{"compound": "OH/H-terminated Si(100)-(2×1) (one of each per dimer, all OH on the same side of the dimer row)", "system": "band of the O-H stretch of OH bonded to Si (2 modes per cell) at the reacting site before the step O-H* + MoO2Cl2 → O-MoO2Cl* + HCl, 1.2 nm² cell", "method": "rev-vdW-DF2", "remark": "not checked against measurements", "IR band intensity per simulation cell (electric field along the surface normal) [km/mol]": 35}
{"compound": "amorphous SiO2 with 4.1 Si-CH3 per nm²", "system": "band of the C-H stretch of CH3 bonded to Si (one mode per cell), 1.5 nm² cell", "method": "r2SCAN+rVV10", "remark": "not checked against measurements; one small patch, and a learned potential made the glass", "IR band intensity per simulation cell (electric field along the surface normal) [km/mol]": 0.6}